Calculated properties

| Compound | Space group | Case | Theory | Remark | Result |
|---|---|---|---|---|---|
| Cs2RbLaF6 | Fm-3m, No. 225 | - | BLYP | - | formation energy per atom -3.60 eV/atom |
| Ti2CuAl | P2_1/m, No. 11 | -1.2% uniaxial deformation along [100] | r2SCAN meta-GGA | - | DOS near EF (about ±0.2 eV) 0.682 states/eV per atom; strain energy 0.915 meV atom⁻¹; σ (uniaxial, tension positive) -1.606 GPa |
| HgIn4As4Se | R3m, No. 160 | +2.25% [0001]/[1-100] shear strain | HSE06 hybrid DFT | - | calculated Eg 0.25 eV |
| Mn2FeAl3 | P4/mmm, No. 123 | - | DFT (PBEsol) | - | lattice parameter a 2.844 Å; lattice constant c 9.023 Å; volumetric mass density 5.612 g/cm³; ⟨dNN⟩ 2.487 Å; min. Al–1NN distance 2.435 Å; largest Al–ligand distance in the first coordination shell 3.139 Å |
| UTcC2 | Pnma, No. 62 | +4.5% [001]/[100] shear strain | r2SCAN meta-GGA | - | DOS near EF (about ±0.4 eV) 1.162 states/eV per atom; strain energy 8.927 meV atom⁻¹; shear stress τ 5.555 GPa |
| C2H7N3S2 | P-1 | at 3 GPa | r2SCAN+rVV10 | doubtful: the cell may not be fully relaxed | harmonic mean of the directional hole effective masses 3.276 mₑ |
| ordered Ge0.4Si0.6 | Imma, No. 74 | -1% biaxial strain parallel to (010) | r2SCAN meta-GGA | - | harmonic mean of the directional hole effective masses 0.174 mₑ; strain energy 2.860 meV atom⁻¹; mean in-plane normal stress in the tension-positive convention -2.099 GPa |
| antimony selenoiodide (SbSeI) | Pnma, No. 62 | +0.75% biaxial strain parallel to (001) | rev-vdW-DF2 | - | strain energy 0.370 meV atom⁻¹; mean in-plane normal stress in the tension-positive convention 0.267 GPa |
| BeZn2Se2Te | P3m1, No. 156 | +1.5% biaxial strain parallel to (10-10) | HSE06 hybrid DFT | - | lattice constant c 19.99 Å; volumetric mass density 5.044 g/cm³; ⟨dNN⟩ 2.401 Å; min. Te–1NN distance 2.454 Å; largest Te–ligand distance in the first coordination shell 2.667 Å; strain along the (10-10) plane normal -1.038 % |
| Pb5SSe4 | C2/m | -1% biaxial strain in the (001) plane | HSE06 hybrid DFT | - | lattice parameter a 14.23 Å; b-axis length 4.289 Å; lattice constant c 10.69 Å; volumetric mass density 8.091 g/cm³; ⟨dNN⟩ 3.027 Å; min. S–1NN distance 2.990 Å |
| SbTeCl | - | 2D slab | HSE06 hybrid DFT | - | calculated Eg (direct) 2.529 eV |
| ordered GaP0.5As0.5 | P3m1, No. 156 | - | MACE-MPA-0 (machine-learned potential) | without LO-TO splitting | highest Γ-point phonon frequency 355 cm-1 |